CaLa2I6 (C2/m) | r2SCAN+rVV10 | Ca-site Vzz -0.38 ×10²¹ V/m² | EFG asymmetry parameter η at the Ca site 0.87 | size of the Ca NMR quadrupolar coupling CQ 0.373 MHz | highest-frequency Ca NQR line 0.073 MHz | La-site Vzz -2.24 ×10²¹ V/m² | EFG asymmetry parameter η at the La site 0.93
RbKBeH4 (Cmcm) | r²SCAN | energy separation between the two highest valence bands 0.14 eV
LuCd2 (P6/mmm) | r²SCAN | reflectance dip wavelength 500 nm | minimum reflectance of the dip 43 %
Lu2NiMnO6 (P21/c) | r2SCAN+U | magnetic moment at the Ni site 1.65 Bohr magnetons | magnetic moment at the Mn site 2.70 Bohr magnetons
BaY2PtO5 (P4/mbm) | r2SCAN shifted to the HSE06 gap | refractive index extrapolated to infinite wavelength 2.19 | electronic part of the relative permittivity (εel) 4.79 | refractive index at 589 nm 2.25 | optical birefringence (λ → ∞) 0.050 | Δn(589 nm) 0.060 | constringence 28
PuRuAsH2 (Cmcm) | r²SCAN | magnetization M 1.05 μ_B/atom
YCoNiGe2 (I-4m2) | r²SCAN | hyperbolic window width 0.00 eV | mean imaginary dielectric constant ε₂ due to interband transitions at wavelengths of 800 to 2500 nm 20
NiTa2F12 (P-1) | r2SCAN+U+rVV10 | magnetization M 0.13 μ_B/atom
LaBS3 (P2_1/m) | r2SCAN shifted to the HSE06 gap | n (λ = 589 nm, E at 43° to c) 2.31 | index of refraction at 589 nm along a principal axis tilted 24° from a 2.67 | refractive index nb at 589 nm 2.73
TlPbYBr6 (P-31c) | r2SCAN+rVV10 | theoretical minimum vertical band gap in the presence of SOC 3.12 eV
TlHP2O7 (P21/c) | r2SCAN + SOC | energy separation of the spin-split valence bands 0.00 meV | α (VB spin splitting) 0.00 eV Å | CB spin splitting 0.00 meV | CB spin-splitting coefficient α 0.00 eV Å
Ba2EuIrO6 (C2/m) | r²SCAN | magnetization M 0.40 μ_B/atom
C7H3F3O2 (P2_1/c) | r²SCAN | bandgap (r2SCAN, SOC not included) 3.66 eV
EuYbH2Br2 (P4mm) | r²SCAN | V/N 20.2 Å³ per atom
ScTiNiCu (F-43m) | r²SCAN | unscreened free-carrier plasma energy ħω_p 3.75 eV | energy of the lowest plasmon mode 14.21 eV | localized surface plasmon resonance quality factor −ε1/ε2 at 633 nm 0.27 | solar-weighted absorptance of an optically thick sample 44 % | visible light transmittance of a 10 nm film 45 % | mean imaginary dielectric constant ε₂ due to interband transitions at wavelengths of 800 to 2500 nm 29
LiEuAsS3 (P2_1/c) | r2SCAN+U | average spin moment ms per Eu site including the moments it induces 6.98 Bohr magnetons
WMo3Se4S4 (P-6m2) | r2SCAN+rVV10 | pressure derivative of the band gap -18.3 meV/GPa | theoretical bandgap volume deformation potential αV 0.73 eV | theoretical direct band gap deformation potential ∂Eg,dir/∂ln V -2.06 eV | bulk modulus B 40.1 GPa
Ca2AuP (P21/m) | HSE | theoretical E_gap 0.88 eV
Na3YI6 (C2) | r2SCAN shifted to the HSE06 gap + SOC | photon energy at which the direct absorption coefficient reaches 1 μm⁻¹ 4.15 eV | theoretical E_onset − Eg 0.23 eV | photon energy at which the direct absorption coefficient reaches 10 μm⁻¹ 4.33 eV | direct absorption coefficient at 589 nm 0.00 per μm | ideal PCE at 0.5 μm absorber thickness (direct transitions only) 0.0 %
BaBiIO6 (P312) | r²SCAN | stiffness coefficient c11 142 GPa | stiffness coefficient c12 111 GPa | stiffness coefficient c13 42.2 GPa | stiffness coefficient c33 68.5 GPa | stiffness coefficient c44 26.9 GPa | stiffness coefficient c15 -5.0 GPa
Pt2NiIn (I4/mmm) | r²SCAN | magnetic moment at the Pt site 0.10 Bohr magnetons | magnetic moment at the Ni site 0.84 Bohr magnetons
SrYAgSn (F-43m) | r²SCAN | n(Y 4d) per atom summed over filled states 2.0 | EF-referenced center of mass of the occupied Y 4d partial DOS -2.25 eV | n(Ag 4d) per atom summed over filled states 9.9 | EF-referenced center of mass of the occupied Ag 4d partial DOS -5.21 eV | n(Sn 5s) per atom summed over filled states 1.5 | EF-referenced center of mass of the occupied Sn 5s partial DOS -7.69 eV
Sc5Pt4Si6 (Immm) | r²SCAN (remark: metallic, and in good metals electrons carry most of the heat) | Pugh ratio (K/G) 1.75 | longitudinal sound velocity vL 5.72 km/s | shear wave velocity 3.26 km/s | average elastic wave velocity vm 3.62 km/s | Debye temperature (ΘD) 423 K | lower limit of lattice thermal conductivity 1.0 W/(m K)
Ba2Au7As (P-4m2) | r²SCAN | N(EF) 0.27 per eV per atom